1. In₃AgCu₂Mg₈ in P4/mmm, pair: In Mg: a learned potential minimum MLIP antisite pair formation energy (cells relaxed with the MLIP, not with DFT) -0.03 eV, energy above the parent crystal of the most favorable other chemical ordering, from a machine-learning interatomic potential in cells optimized by it and not by DFT (smallest cells, or any if clearly below the parent) 0.0 meV/atom